Computed values

ScPd2Au in P4/mmm, #123 was studied in BEEF-vdW, where its formation energy from the elements equals -0.79 eV per atom.
Cd3Hg3Se2Te4 in Cm was studied in r2SCAN (remark: doubtful: the gap is so narrow that the bands may be inverted), where its direction-averaged hole mass m_h (harmonic mean) equals 0.074 m0.
zinc-blende aluminum antimonide was studied in r2SCAN+D3(BJ) (remark: doubtful: it includes the strain energy of another functional's geometry), where its formation energy from the elements equals -0.24 eV per atom. In experiments on AlSb (F-43m), the formation enthalpy is -50.2 kJ/mol, or -0.26 eV/atom (cubic, 298 K).
Cr2Mn in Cmcm, #63 (-0.8% biaxial strain in the (010) plane) was studied in PBEsol, where its lowest optical-branch frequency at the BZ center (negative for an imaginary mode) equals 134.2 cm⁻¹.
Within PET-OMat-S (machine-learned potential), In2Ga2As3Sb in P3m1, #156 (+1% biaxial strain in the (0001) plane, other dimensions held) (remark: without LO-TO splitting) is found to have a highest optical phonon frequency at Γ of 230 cm⁻¹.
Within r2SCAN, WSn2 in I4/mcm is found to have an electronic density of states near the Fermi level (within about 0.2 eV) of 0.432 states/eV per atom, a ħω_p (directional average) of 3.326 eV, an intraband plasma frequency ω_p (E ∥ ab) of 3.489 eV, an orientationally averaged ρλ figure of merit of 23.21 10⁻¹⁶ Ω m² and a basal-plane ρλ of 21.92 10⁻¹⁶ Ω m².
Tl2H2I3Br in Fmm2, #42 (+1% biaxial strain in the (001) plane, other dimensions held) was studied in HSE06, where its calculated energy band gap equals 3.00 eV.
zinc hexafluorozirconate in R-3, #148 was studied in PET-OMAD-S (machine-learned potential), where its cell volume per atom equals 16.0 Å³ per atom.